At the LAK with a full core hole on r2SCAN geometries level, an O atom (neighbours Ga at 1.84 Å (which has 3 O), Zn at 1.95 Å (5 O), Zn at 1.98 Å (5 O); 2.53 Å from the defect) at an O vacancy (charge 0; the missing O was bonded to 1 In, 1 Ga and 2 Zn; nearest metals Ga at 1.5 Å, Zn at 1.7 Å, In at 2.3 Å, Zn at 2.6 Å and Zn at 3.3 Å) in amorphous InGaZnO4 (1 eV broadening, energy scale calibrated to ZnO's measured peak) (remark: not checked against measurements; a learned potential made the glass) shows a peak cross-section of the O K-edge absorption (1st of 5 peaks) of 0.87 Mb, a peak cross-section of the O K-edge absorption (2nd of 5 peaks) of 0.87 Mb, a peak cross-section of the O K-edge absorption (3rd of 5 peaks) of 0.72 Mb, a peak cross-section of the O K-edge absorption (4th of 5 peaks) of 0.64 Mb and a peak cross-section of the O K-edge absorption (5th of 5 peaks) of 0.39 Mb.
According to r2SCAN with half a core hole, an O atom (neighbours Zn at 1.97 Å (which has 4 O), In at 2.10 Å (6 O), In at 2.25 Å (6 O), In at 2.60 Å (6 O)) in amorphous In-Ga-Zn oxide (In:Ga:Zn = 3:1:2) (defect-free, quenched sample 3, 1 eV broadening, energy scale calibrated to ZnO's measured peak) (remark: not checked against measurements; a learned potential made the glass) has a peak cross-section of the O K-edge absorption (1st of 3 peaks) of 1.11 Mb, a peak cross-section of the O K-edge absorption (2nd of 3 peaks) of 1.03 Mb and a peak cross-section of the O K-edge absorption (3rd of 3 peaks) of 0.41 Mb.
According to r2SCAN with half a core hole, an O atom (neighbours Zn at 1.92 Å (which has 4 O), Zn at 1.94 Å (4 O), In at 2.01 Å (4 O); 3.12 Å from the defect) at an O vacancy (charge +2; the missing O was bonded to 3 In; nearest metals In at 2.5 Å, In at 2.5 Å, In at 2.5 Å, In at 3.3 Å and Zn at 3.4 Å) in amorphous In-Ga-Zn oxide (In:Ga:Zn = 2:1:2) (1 eV broadening, energy scale calibrated to ZnO's measured peak) (remark: not checked against measurements; a learned potential made the glass; includes a lasting rearrangement of the glass) has a peak cross-section of the O K-edge absorption (the only peak) of 1.04 Mb.
At the LAK with a full core hole on r2SCAN geometries level, an O atom (neighbours Ga at 1.84 Å (which has 4 O), Ga at 1.84 Å (4 O), Zn at 2.00 Å (4 O)) in non-crystalline In–Ga–Zn oxide with [In]:[Ga]:[Zn] = 1:3:2 (quenched structure 1 without defects, reorganized into a lower-energy form, spectrum broadened by 1 eV, energy scale aligned using the measured ZnO peak) (remark: not checked against measurements; a learned potential made the glass) shows a peak cross-section of the O K-edge absorption (1st of 3 peaks) of 1.12 Mb, a peak cross-section of the O K-edge absorption (2nd of 3 peaks) of 1.21 Mb and a peak cross-section of the O K-edge absorption (3rd of 3 peaks) of 0.36 Mb.
According to r2SCAN with half a core hole, an O atom (of a hydroxyl; neighbours Zn at 1.97 Å (which has 4 O), In at 2.14 Å (5 O); H at 0.970 Å; 0.97 Å from the defect) at interstitial H (charge +1; as a hydroxyl; nearest metals Zn at 2.5 Å, Zn at 2.5 Å, In at 2.7 Å, Ga at 2.9 Å and Zn at 3.0 Å) in non-crystalline In–Ga–Zn oxide with [In]:[Ga]:[Zn] = 1:3:6 (broadening of 1 eV, energy axis shifted so the ZnO peak matches experiment) (remark: not checked against measurements; a learned potential made the glass; the structure isn't a minimum in HSE06) has a peak cross-section of the O K-edge absorption (1st of 2 peaks) of 0.95 Mb and a peak cross-section of the O K-edge absorption (2nd of 2 peaks) of 1.07 Mb.
According to r2SCAN with a full core hole, an O atom (neighbours Ga at 1.87 Å (which has 4 O), Zn at 1.95 Å (4 O), Zn at 2.03 Å (5 O), Zn at 2.20 Å (5 O); 3.74 Å from the defect) at an O vacancy (charge +2; the missing O was bonded to 1 In, 1 Ga and 1 Zn; nearest metals Ga at 1.9 Å, In at 2.1 Å, Zn at 2.3 Å, Zn at 3.2 Å and Zn at 3.3 Å) in non-crystalline In–Ga–Zn oxide with [In]:[Ga]:[Zn] = 1:1:4 (broadening of 1 eV, energy axis shifted so the ZnO peak matches experiment) (remark: not checked against measurements; a learned potential made the glass; includes a lasting rearrangement of the glass) has a peak cross-section of the O K-edge absorption (1st of 2 peaks) of 1.49 Mb and a peak cross-section of the O K-edge absorption (2nd of 2 peaks) of 0.54 Mb.
According to r2SCAN with a full core hole, an O atom (of a hydroxyl; neighbours In at 2.19 Å (which has 5 O), In at 2.48 Å (6 O), In at 2.56 Å (6 O); H at 0.969 Å; 0.97 Å from the defect) at interstitial H (charge +1; as a hydroxyl; nearest metals Zn at 2.3 Å, Zn at 2.5 Å, In at 2.6 Å, Zn at 2.9 Å and In at 2.9 Å) in amorphous In-Zn-O with In:Zn = 1:1 (broadening of 1 eV, energy axis shifted so the ZnO peak matches experiment) (remark: not checked against measurements; a learned potential made the glass) has a peak cross-section of the O K-edge absorption (1st of 3 peaks) of 1.38 Mb, a peak cross-section of the O K-edge absorption (2nd of 3 peaks) of 0.83 Mb and a peak cross-section of the O K-edge absorption (3rd of 3 peaks) of 0.46 Mb.
According to r2SCAN with a full core hole, an O atom (neighbours Ga at 1.85 Å (which has 4 O), Zn at 1.95 Å (4 O), In at 2.24 Å (6 O), In at 2.30 Å (5 O)) in non-crystalline In–Ga–Zn oxide with [In]:[Ga]:[Zn] = 3:1:1 (non-defective cell, melt-quench realization 4, spectrum broadened by 1 eV, photon energies calibrated using the experimental ZnO peak) (remark: not checked against measurements; a learned potential made the glass) has a peak cross-section of the O K-edge absorption (1st of 4 peaks) of 1.17 Mb, a peak cross-section of the O K-edge absorption (2nd of 4 peaks) of 0.69 Mb, a peak cross-section of the O K-edge absorption (3rd of 4 peaks) of 0.74 Mb and a peak cross-section of the O K-edge absorption (4th of 4 peaks) of 0.40 Mb.
According to r2SCAN with a full core hole, an O atom (of a hydroxyl; neighbours Ga at 1.87 Å (which has 4 O), Ga at 1.95 Å (5 O); H at 1.002 Å; 1.0 Å from the defect) at interstitial H (charge +1; as a hydroxyl; nearest metals Ga at 2.4 Å, Ga at 2.4 Å, Ga at 2.7 Å, Ga at 2.7 Å and Ga at 2.7 Å) in amorphous Ga2O3 (1 eV broadening, energy scale calibrated to ZnO's measured peak) (remark: not checked against measurements; a learned potential made the glass) has a peak cross-section of the O K-edge absorption (1st of 2 peaks) of 1.04 Mb and a peak cross-section of the O K-edge absorption (2nd of 2 peaks) of 1.40 Mb.
At the LAK with a full core hole on r2SCAN geometries level, an O atom (of a hydroxyl; neighbours Zn at 1.99 Å (which has 4 O), Zn at 2.01 Å (4 O), Zn at 2.02 Å (4 O); H at 0.995 Å; 1.0 Å from the defect) at interstitial H (charge +1; as a hydroxyl; nearest metals Zn at 2.5 Å, Zn at 2.5 Å, Zn at 2.5 Å, Zn at 2.6 Å and Zn at 2.7 Å) in amorphous In-Zn-O with In:Zn = 1:3 (broadening of 1 eV, energy axis shifted so the ZnO peak matches experiment) (remark: not checked against measurements; a learned potential made the glass) shows a peak cross-section of the O K-edge absorption (1st of 2 peaks) of 1.33 Mb and a peak cross-section of the O K-edge absorption (2nd of 2 peaks) of 0.95 Mb.
According to LAK with a full core hole on r2SCAN geometries, an O atom (neighbours Zn at 1.93 Å (which has 4 O), In at 2.07 Å (5 O), In at 2.12 Å (5 O)) in amorphous In-Ga-Zn oxide (In:Ga:Zn = 5:1:6) (defect-free, quenched sample 4, 1 eV broadening, energy scale calibrated to ZnO's measured peak) (remark: not checked against measurements; a learned potential made the glass) has a peak cross-section of the O K-edge absorption (1st of 3 peaks) of 0.89 Mb, a peak cross-section of the O K-edge absorption (2nd of 3 peaks) of 0.75 Mb and a peak cross-section of the O K-edge absorption (3rd of 3 peaks) of 0.43 Mb.
According to LAK with a full core hole on r2SCAN geometries, an O atom (neighbours Ga at 1.84 Å (which has 4 O), Ga at 1.91 Å (3 O), In at 2.16 Å (6 O); 3.09 Å from the defect) at an O vacancy (charge 0; the missing O was bonded to 2 In, 1 Ga and 1 Zn; nearest metals Ga at 1.7 Å, Zn at 1.7 Å, In at 2.5 Å, In at 3.0 Å and Ga at 3.5 Å) in non-crystalline In–Ga–Zn oxide with [In]:[Ga]:[Zn] = 5:1:3 (broadening of 1 eV, energy axis shifted so the ZnO peak matches experiment) (remark: not checked against measurements; a learned potential made the glass) has a peak cross-section of the O K-edge absorption (1st of 3 peaks) of 0.95 Mb, a peak cross-section of the O K-edge absorption (2nd of 3 peaks) of 0.89 Mb and a peak cross-section of the O K-edge absorption (3rd of 3 peaks) of 0.34 Mb.
At the r2SCAN with a full core hole level, the mean spectrum of 8 random O atoms in non-crystalline In–Ga–Zn oxide with [In]:[Ga]:[Zn] = 1:1:2 (non-defective cell, melt-quench realization 4, spectrum broadened by 1 eV, photon energies calibrated using the experimental ZnO peak) (remark: not checked against measurements; a learned potential made the glass) shows a peak cross-section of the O K-edge absorption (the only peak) of 1.02 Mb.
At the r2SCAN with a full core hole level, an O atom (of a hydroxyl; neighbours In at 2.14 Å (which has 5 O), In at 2.25 Å (6 O); H at 0.989 Å; 0.99 Å from the defect) at interstitial H (charge +1; as a hydroxyl; nearest metals In at 2.7 Å, In at 2.7 Å, In at 2.8 Å, In at 3.1 Å and In at 3.3 Å) in In$_{2}$O$_{3}$ in the amorphous phase (broadening of 1 eV, energy axis shifted so the ZnO peak matches experiment) (remark: not checked against measurements; a learned potential made the glass; includes a lasting rearrangement of the glass) shows a peak cross-section of the O K-edge absorption (1st of 2 peaks) of 0.74 Mb and a peak cross-section of the O K-edge absorption (2nd of 2 peaks) of 1.47 Mb.
According to r2SCAN with a full core hole, an O atom (neighbours In at 2.05 Å (which has 5 O), Ga at 2.07 Å (5 O), In at 2.24 Å (6 O), In at 2.31 Å (5 O)) in non-crystalline In–Ga–Zn oxide with [In]:[Ga]:[Zn] = 2:1:1 (non-defective cell, melt-quench realization 1, spectrum broadened by 1 eV, photon energies calibrated using the experimental ZnO peak) (remark: not checked against measurements; a learned potential made the glass) has a peak cross-section of the O K-edge absorption (1st of 3 peaks) of 1.19 Mb, a peak cross-section of the O K-edge absorption (2nd of 3 peaks) of 0.93 Mb and a peak cross-section of the O K-edge absorption (3rd of 3 peaks) of 0.41 Mb.
According to LAK with a full core hole on r2SCAN geometries, an O atom (neighbours In at 2.11 Å (which has 6 O), In at 2.17 Å (6 O), In at 2.17 Å (6 O)) in amorphous In-Ga-O with In:Ga = 3:1 (non-defective cell, melt-quench realization 4, spectrum broadened by 1 eV, photon energies calibrated using the experimental ZnO peak) (remark: not checked against measurements; a learned potential made the glass) has a peak cross-section of the O K-edge absorption (1st of 2 peaks) of 1.08 Mb and a peak cross-section of the O K-edge absorption (2nd of 2 peaks) of 0.87 Mb.